According to r2SCAN, Ba2PdAu3Al4 (space group P-4m2) has an electrons per atom (filled shells, Ba 5p) of 5.9, a band centre from the Fermi level (filled shells, Ba 5p) of -13.37 eV, an electrons per atom (filled shells, Pd 4d) of 9.4, a band centre from the Fermi level (filled shells, Pd 4d) of -3.29 eV, an electrons per atom (filled shells, Au 5d) of 9.6 and a band centre from the Fermi level (filled shells, Au 5d) of -5.20 eV.
According to r2SCAN+rVV10, CsPaPt2Sb2 (space group P-3m1) has a resistivity times mean free path along worst axis of 119 ×10⁻¹⁶ Ω m².